Crystal	Symmetry	Theory	Remark	Alloy formation enthalpy from the R3 parent compounds Al$_7$P$_4$Sb$_3$ and Al$_7$P$_4$As$_3$ [meV per atom]
triclinic Al$_7$P$_4$SbAs$_2$	P1	AM05	doubtful: it includes the strain energy of another functional's geometry	4.526